When an O atom (bonded to 2 In and 1 Ga; 2.62 Å from the defect) at an O vacancy holding two H (charge +2; as one H on metal and a hydroxyl; the missing O was bonded to 3 In and 1 Zn; nearest metals Zn at 1.9 Å, In at 2.0 Å, In at 2.3 Å, In at 2.9 Å and Zn at 3.7 Å) in amorphous mixed oxide of indium, gallium and zinc in the atomic proportions 1:1:2 is calculated with LAK on r2SCAN geometries (remark: such values missed their lab check; a learned potential made the glass), the quadrupole coupling C_Q of ¹⁷O is 5.58 MHz. When AlMe3 adsorbed on hydroxylated MgO(111), with 13.1 bridging OH per nm² (coverage 1.09 per nm², intact) is calculated with HSE06-D3//r2SCAN+rVV10 (remark: not checked against measurements), the adsorption energy (against half a free Al2Me6 molecule) is -1.35 eV. We ran r2SCAN meta-GGA on the Si–vacancy pair moving on the B sublattice in c-BN (path: the lowest for long-range travel, charge -2) (remark: not checked against measurements) and found that its migration barrier at a hydrostatic volume change of -1.5% is 3.856 eV, its migration barrier at a hydrostatic volume change of +1.5% is 3.789 eV, its migration barrier at -2% biaxial strain in the (001) plane in the most favourable orientation is 3.633 eV, its migration barrier at +2% biaxial strain in the (001) plane in the most favourable orientation is 3.579 eV, its migration barrier at -1% strain under uniaxial stress along [110] in the most favourable orientation is 3.806 eV and its migration barrier at +1% strain under uniaxial stress along [110] in the most favourable orientation is 3.782 eV. When Si-O cleavage by aqueous HF/H<sub>3</sub>PO<sub>4</sub> in a Si(OSiH<sub>3</sub>)<sub>3</sub>-OH cluster representing SiO<sub>2</sub> (3 further explicit waters, etchant at 1 mol/L, its parts already together, associative path) is calculated with PBE0-D3(BJ)/SMD//B3LYP-D4 (remark: this method missed its lab check), the Gibbs energy of the reactant complex relative to the separated reactants (25 °C) is 12.9 kJ/mol, the Gibbs energy of the first transition state relative to the separated reactants (Si-F forms and H transfer, 25 °C) is 58.7 kJ/mol, the Gibbs energy of the first intermediate relative to the separated reactants (adduct, 25 °C) is 50.0 kJ/mol, the Gibbs energy of the second intermediate relative to the separated reactants (adduct, 25 °C) is 43.9 kJ/mol, the Gibbs energy of the third intermediate relative to the separated reactants (adduct, 25 °C) is 41.0 kJ/mol and the Gibbs energy of the fourth transition state relative to the separated reactants (Si-O breaks, 25 °C) is 45.3 kJ/mol. When an ordered monolayer of the alcohol C4H10O (R-OH → RO* + ½ H2, R = butyl) on bare Co(0001) (5.44 molecules per nm², 2 per cell) is calculated with BEEF-vdW on rev-vdW-DF2 geometries (remark: not checked against measurements), the reaction energy per molecule (from the uncoated surface and the gas, negative if favourable) is -0.51 eV and the work function of the uncoated surface is 5.14 eV. We ran DFT (PBEsol) on the 8-formula-unit CaTiO<sub>3</sub> perovskite supercell with 4 Sn substituted for Ti (one quasi-random cell, stress-free, space group P1, pseudocubic axes a ≤ b ≤ c) (remark: not checked against measurements; the cell is polar, so this may be a frozen ferroelectric's response; includes local shifts around the defects) and found that its ionic polarization from formal charges is 6.2 μC/cm². We ran LAK on r2SCAN geometries on an In atom (with a share of the trapped electrons; neighbours O at 2.13 and 2.19 Å; nearest metal Zn at 3.25 Å; 3.08 Å from the defect) at an O vacancy holding one H (charge -1; as H on metal; the missing O was bonded to 2 In and 1 Ga; nearest metals Ga at 1.9 Å, In at 2.0 Å, In at 3.1 Å, Zn at 3.1 Å and In at 3.8 Å) in low-density amorphous InGaZnO<sub>4</sub> (4.75 g/cm³) (remark: such values missed their lab check, which had only other elements; a learned potential made the glass; it may ionize in a larger cell; metals trap two of the electrons, and in HSE06 such forms are almost never as stable as charge +1) and found that its quadrupole coupling C_Q of ¹¹⁵In is 437 MHz and its field-gradient asymmetry η is 0.65. We ran PBEsol on HSE06 geometries on a La vacancy paired with O-site N in hexagonal La<sub>2</sub>O<sub>3</sub> (charge +1, spin 1/2, on the O site with 4 La at a mean 2.39 Å, about C1 symmetry, nucleus: La with 7 O at 2.30 to 2.78 Å, 3.73 Å from the atom with the most spin) (remark: the isotropic part lacks core polarization) and found that its isotropic ¹³⁹La hyperfine coupling a is 23.0 MHz and its axial ¹³⁹La hyperfine coupling b (A∥ = a + 2b) is 2.99 MHz. We ran DFT (PBEsol) on La-substituted polar orthorhombic Hf<sub>0.5</sub>Zr<sub>0.5</sub>O<sub>2</sub> with La on 6.25% of cation sites and 1.56% of the O sites vacant to compensate it ((111) film at -1% biaxial strain, one quasi-random Hf15Zr15La2O63 cell, uniform polarization reversal with the polar and spacer layers swapping roles) (remark: not checked against measurements) and found that its switching barrier is 49.0 meV per formula unit, its energy of the reversed state relative to the start, with the dopants left in place is 29.5 meV per formula unit and its spontaneous polarization (half the charge switched along c) is 49.0 μC/cm². When the reactant complex of the gas-phase oxidative addition Mo(CH2CHCH2)Cp(CO) + Si2H6 → Mo(CH2CHCH2)(SiH3)2Cp(CO) (singlet) is calculated with ωB97M-V//ωB97X-D3(BJ) (remark: not checked against measurements), the enthalpy at 298 K relative to the separated reactants is -118.6 kJ/mol. When interfacial P in the Cu(111)/Si<sub>3</sub>N<sub>4</sub>(0001) coincidence interface (beta polymorph of Si<sub>3</sub>N<sub>4</sub>) (one solute atom per 0.50 nm², matched at 9:1 surface cells, rotated by 0°, Si3N4 strained by -0.3% and -0.3%) is calculated with DFT (PBEsol) (remark: not checked against measurements; an idealized interface, with no sites tried inside the Si3N4), the segregation energy from a substitutional site in bulk Cu (negative if bound) (most stable site) is -0.46 eV. We ran HISS on interstitial H near the interface of Al2O3 on As-terminated In0.5Ga0.5As(001) (9.2 Å into the In0.5Ga0.5As from interface 1, the upper As-terminated (001) face of In0.5Ga0.5As against Al2O3, bonded to 1 As + 1 In at charge +1, bonded to 1 Ga at charge -1, Fermi level at the VBM of In0.5Ga0.5As, against H2 molecules) (remark: one site in one model; its depth differs with its charge; not checked against measurements) and found that its formation energy (charge -1) is 2.43 eV. We ran HSE06-D3(BJ)//r2SCAN+rVV10 on the reaction Zr(hfac)3* + F* + Hhfac(g) → Zr(hfac)4* + HF(g) at a top Zr atom (originally bonded to 6 F) on β-ZrF<sub>4</sub> (-111) surface (1.80 nm² cell) (remark: not checked against measurements; a state may be metastable; crowded by its periodic images) and found that its reaction energy of the ligand's uptake is 0.75 eV. When the gas-phase dissociation Sc(SiH3)3⁺ (rearranged) → Sc(SiH3)2⁺ (rearranged) + SiH3 is calculated with ωB97M-V//ωB97X-D3(BJ) (remark: not checked against measurements; unsure, as CCSD(T) disagrees), the dissociation energy at 0 K is 2.13 eV. We ran ωB97M-V/SMD//B3LYP-D4 on the aqueous oxidation of the Ge-H bond of GeH(GeH3)2-H (a cluster model of germanium) by H2O2 (no further explicit waters, etchant at 1 mol/L, one-step oxidation) (remark: this method missed its lab check; a closed shell was kept, though an open one is lower; B3LYP-D4 and ωB97M-V disagree, so the saddle may be misplaced; probably too high, as this functional overestimates saddles with a long O-O bond; ωB97M-V's barriers for Ge and SiGe are far above those from measured etch rates) and found that its gas-phase electronic part of the Gibbs energy barrier at 25 °C is 146.1 kJ/mol, its continuum solvation part of the Gibbs energy barrier at 25 °C is -8.7 kJ/mol, its zero-point part of the Gibbs energy barrier at 25 °C is -9.1 kJ/mol, its thermal enthalpy part of the Gibbs energy barrier at 25 °C is 4.1 kJ/mol and its entropic (-TΔS) part of the Gibbs energy barrier at 25 °C is 30.2 kJ/mol. We ran r2SCAN ΔSCF on a Ga atom (neighbours O at 1.79, 1.85 and 1.87 Å; H at 1.65 Å; nearest metal Ga at 2.83 Å; 1.65 Å from the defect) at an O vacancy holding two H (charge +2; as one H on metal and a hydroxyl; the missing O was bonded to 1 In and 2 Ga; nearest metals In at 2.0 Å, Ga at 2.2 Å, Ga at 2.2 Å, Ga at 3.2 Å and In at 3.3 Å) in indium gallium oxide (amorphous, 1 In per 1 Ga) (remark: not checked against measurements; a learned potential made the glass; the structure isn't a minimum in HSE06; without the cell's charged background, about 0.2 eV higher per unit of positive charge) and found that its core-level Ga 2p binding-energy shift (relative to its element's mean in the defect-free film) is 0.14 eV. We ran HSE06 hybrid DFT on interstitial H paired with Si-site Al in beta-Si<sub>3</sub>N<sub>4</sub> (No. 176) (in its lowest form at each charge) (remark: the pair may not be bound; not checked against measurements) and found that its transition level above the valence band top at a hydrostatic volume change of -1.5% (0/-2) is 4.053 eV, its transition level above the valence band top at a hydrostatic volume change of +1.5% (0/-2) is 3.983 eV, its transition level above the valence band top at -2% biaxial strain in the (001) plane (0/-2) is 4.116 eV, its transition level above the valence band top at +2% biaxial strain in the (001) plane (0/-2) is 3.903 eV, its transition level above the valence band top at -1% strain under uniaxial stress along [100] in the most favourable orientation (0/-2) is 4.021 eV and its transition level above the valence band top at +1% strain under uniaxial stress along [100] in the most favourable orientation (0/-2) is 3.980 eV. When SiH<sub>2</sub>Cl<sub>2</sub> adsorbed on Si-terminated C54 TiSi<sub>2</sub>(111) with 8.8 × 10¹⁴ atoms/cm² of predeposited Si (1.36 nm² cell) is calculated with RPBE//rev-vdW-DF2 (remark: the same calculation in rev-vdW-DF2 missed its lab check on clean surfaces), the adsorption energy (negative if bound) is 0.21 eV. We ran RPBE on a homoepitaxial Mo adatom at a close-packed step on Mo(110) and found that its energy at the step's foot relative to the terrace is -0.465 eV. When a Zn atom (bonded to 5 O; to 6 O without the defect; 2.48 Å from the defect) at interstitial H (charge +1; as a hydroxyl; nearest metals Zn at 2.5 Å, In at 2.7 Å, In at 2.7 Å, In at 2.7 Å and Zn at 2.9 Å) in amorphous mixed oxide of indium, gallium and zinc in the atomic proportions 2:1:3 is calculated with HSE06 on r2SCAN geometries (remark: such values missed their lab check; a learned potential made the glass; includes a lasting rearrangement of the glass), the quadrupole coupling C_Q of ⁶⁷Zn is 25.4 MHz. When the surface reaction BBB* → B2* + B* on the Al-terminated γ-TiAl(110) surface is calculated with r2SCAN+rVV10//rev-vdW-DF2 (remark: the same calculation in rev-vdW-DF2 missed its lab check; the saddle has no imaginary mode on a rigid slab; the surface itself rearranges; the slab's lower magnetic state isn't used), the activation barrier from the adsorbed reactant is 1.48 eV. When a neutral C vacancy in cubic C1 Ta1 (No. 225) (rich limits set by the pure elements or spontaneous vacancies, ignoring other compounds) is calculated with r2SCAN meta-GGA (remark: not checked against measurements), the formation energy (Ta-rich) is 0.00 eV and the formation energy (C-rich) is 0.63 eV. When an O atom (neighbours Ga at 1.95 Å (which has 4 O), Ga at 1.96 Å (3 O), Zn at 1.97 Å (4 O), Zn at 2.15 Å (4 O); 1.69 Å from the defect) at an O vacancy holding one H (charge 0; as H on metal; the missing O was bonded to 3 Ga; nearest metals Ga at 1.7 Å, Ga at 1.9 Å, Ga at 2.1 Å, Zn at 2.6 Å and Zn at 3.4 Å) in gallium zinc oxide (amorphous, 1 Ga per 2 Zn) is calculated with r2SCAN meta-GGA (remark: a learned potential made the glass; it may ionize in a larger cell; this form is never the stable one in HSE06), the net s spin on the atom (in its PAW sphere) is 0.008 electrons and the net p spin on the atom (in its PAW sphere) is 0.049 electrons. We ran PBE0-D3(BJ)//ωB97X-D3(BJ) on the gas-phase dissociative electron attachment e⁻ + Si(vinyl)4 → Si(vinyl)3⁻ + C2H3 (remark: not checked against measurements) and found that its thermochemical threshold energy at 0 K is 2.70 eV. We ran harmonic transition-state theory on optB88-vdW//rev-vdW-DF2 on the reaction Ir(EtCp)(cod)* → Ir(cyclo[CCH2CH2CHCHCH2CH2CH])(EtCp)* + H* on Ir(111) precovered with 1.2 (EtCp) per nm² (1.61 nm² cell, cod: 1,5-cyclooctadiene) (remark: the same calculation in rev-vdW-DF2 missed its lab check on clean surfaces' barriers; may be too fast, as any rise to the separated fragments isn't counted) and found that its log10 of the forward rate constant in s⁻¹ (200 °C) is 5.7, its log10 of the forward rate constant in s⁻¹ (300 °C) is 6.9 and its log10 of the forward rate constant in s⁻¹ (400 °C) is 7.8. When hexagonal Al1 N1 (No. 186) (wurtzite structure, in shear on (11-20) along [0001], other stresses relaxed) is calculated with r2SCAN meta-GGA, the strain normal to the plane (at 21% shear strain) is -2.7 % and the strain normal to the plane (at 24.5% shear strain) is -3.8 %. We ran binary-encounter-Bethe (BEB) theory on Hartree-Fock orbitals with an ωB97M-V threshold on gaseous AuMe (name: methylgold) (remark: not checked against measurements; Hartree-Fock's electronic state may differ from DFT's) and found that its electron-impact ionization rate coefficient (Maxwellian electrons, kT = 2 eV) is 2.8e-16 m³/s, its electron-impact ionization rate coefficient (Maxwellian electrons, kT = 3 eV) is 2.2e-15 m³/s, its electron-impact ionization rate coefficient (Maxwellian electrons, kT = 5 eV) is 1.3e-14 m³/s and its electron-impact ionization rate coefficient (Maxwellian electrons, kT = 10 eV) is 6.7e-14 m³/s. When interstitial H in alpha-BeO (in its lowest form at each charge) is calculated with HSE06 hybrid DFT (remark: not checked against measurements), the transition level above valence band (+1/-1) is 5.51 eV, the pressure coefficient of the transition level's height above the valence band (+1/-1) is 6 meV/GPa and the pressure coefficient of the transition level's depth below the conduction band (+1/-1) is 44 meV/GPa. We ran r2SCAN meta-GGA on N solute at the Σ5(310)[001] STGB in fcc Cu (one solute atom per 0.81 nm²) (remark: not checked against measurements) and found that its free-surface segregation energy from an interstitial site in bulk Cu (negative if bound) (solute at its most stable site on either fracture surface) is -1.43 eV. We ran HSE06 ΔSCF on r2SCAN geometries on Zr-site Si paired with O-site C in monoclinic ZrO<sub>2</sub> (No. 14) (charge +2, on the O site with 3 Zr at 2.05 to 2.16 Å, atom: Si with 4 O at 1.72 to 1.86 Å and 1 C at 1.85 Å, part of the defect) (remark: such values missed their lab check; the frozen core may make Si's shifts 10 to 20% too large) and found that its core-level Si 2p binding-energy shift (relative to Si on Zr's site at charge 0) is -0.35 eV. When EtNH2 adsorbed on bare Ru(0001) (coverage 0.99 per nm², intact) is calculated with r2SCAN+rVV10, the net Bader charge on the adsorbate is 0.12 e and the work function change on adsorption is -1.10 eV. We ran harmonic transition-state theory on RPBE//rev-vdW-DF2 on the reaction HI* → H* + I* on Si-terminated IrSi(011) (axes b < a < c) (remark: the saddle is mainly another motion than the bond's breaking) and found that its log10 of the backward rate constant in s⁻¹ (300 °C, per site at unit coverages) is 0.4 and its log10 of the reaction probability per collision from the gas (300 °C) is -3.7.